| formula | system | theory | remark | ΔγGB (specific resistance change from the clean GB) [fΩ m²] | specific resistance [fΩ m²] | 1 − T̄ (T̄ = mean electron transmission probability) [%] | Landauer conductance divided by cross-sectional area [×10¹⁵ S/m²] |
|---|---|---|---|---|---|---|---|
| F-doped Σ3 (111)[1-10] coherent twin grain boundary of fcc Ir | substituting for Ir, 3.12 solute atoms per nm² | r²SCAN + Landauer transport | this method missed its lab check on pure metals' clean boundaries; may not be converged | 0.28 | 0.378 | 41.7 | 1.102 |
| carbon-containing Σ = 3 (110) twist boundary in body-centred cubic W | interstitial, 2.35 solute atoms per nm² | PBEsol + Landauer transport | the same calculation in r2SCAN missed its lab check on pure metals' clean boundaries; the functionals differ widely on the added resistance; may not be converged | -0.060 | 1.29 | 53.4 | 0.4131 |